formula & symmetry & theory & formation energy per atom [eV/atom] \\
\hline
Sn5GeSi3C3 & P31m & DFT (PBEsol) & 0.71 \\